According to HSE06 hybrid DFT, neutral V_K (next to 1 Cl and 5 H) in ClH₃K₄ (space group Cmmm, No. 65) (48-atom supercell, referenced to the pure elements) (remark: doubtful: it includes the strain energy of another functional's geometry) has a formation energy of 3.67 eV. According to HSE06 hybrid DFT, AuCu₂ (110) (space group I4/mmm, No. 139) (8.6 Å thick film) has a calculated band-gap energy of 0.00 eV. According to r2SCAN meta-GGA, Ni substituting for Fe in FeMnAl2 (space group P4/mmm) (1 in 8) (remark: doubtful: the cells may be in different spin or electronic states, so their differences needn't come from the stated change) has an electronic DOS in a window of about ±0.4 eV centered on the Fermi energy of 0.513 states/eV per atom, a near-EF spin polarization of -37.25 %, a net spin magnetization integrated over the cell of 23.53 μB and a maximum site-projected spin moment of 3.229 μB. According to GGA-PBEsol, neutral Pd_In (site 3 of 3) in In₆Pd (space group P4/mmm, No. 123) (28 atoms/cell) has an electronic DOS in a window of about ±0.4 eV centered on the Fermi energy of 0.421 states/eV per atom. According to DFT-LDA, the (100) surface of HfCoSi (space group P4/nmm) (7.4 Å film) (remark: doubtful: it includes the strain energy of another functional's geometry) has a surface energy per unit area of 2.91 J/m². According to GGA-PBEsol, Zn substituting for Si in In2Si2O7 (space group C2/m) (1 in 8) has a net spin magnetization integrated over the cell of 2 μB and a maximum site-projected spin moment of 0.384 μB. According to SG4, AsNiTi₂ (010) (space group P2₁/m, No. 11) (3.6 Å thick film) has a work function of 3.84 eV. According to HSE12, LuSn₂ (001) (space group Cmcm, No. 63) (8.5 Å thick film) has a calculated band-gap energy of 0.00 eV.